| crystal | symmetry | theory | formation energy [eV atom⁻¹] |
|---|---|---|---|
| CaY5Ni2N6 | P4mm, #99 | GGA-PBEsol | -1.42 |
| MgAgBi | Pnma, #62 | r2SCAN+rVV10 | -0.10 |
| BiSc2AlTe5 | P3m1 | r2SCAN+rVV10 | -0.94 |
| Ta2SbO7 | Cc | r2SCAN+rVV10 | -2.65 |
| Rh2VO6 | P42/mnm, #136 | r²SCAN | -1.53 |
| Ga2GeSb | I4/mmm, #139 | r2SCAN+rVV10 | 0.20 |
| CsBiMoSe5 | P1, #1 | r²SCAN | -0.70 |
| Au2VSb | I4/mcm, #140 | r2SCAN+rVV10 | 0.12 |
| NaV(SO4)F2 | Pccn, #56 | r2SCAN+U | -2.33 |
| BaCoGaN2 | P21, #4 | r²SCAN | -0.41 |
| LiCoRh2F12 | R-3, #148 | r2SCAN+U+rVV10 | -1.99 |
| LaNbSn2 | C2/m, #12 | r²SCAN | -0.55 |
| Ba2NiPdO5 | C2/m, #12 | r2SCAN+U | -1.85 |
| BeAl2VO6 | P21/c, #14 | r2SCAN+U | -3.05 |
| Y2Ti2Si3 | P21/m, #11 | r²SCAN | -0.58 |
| La2PdS5 | I4/mmm | r2SCAN+rVV10 | -1.43 |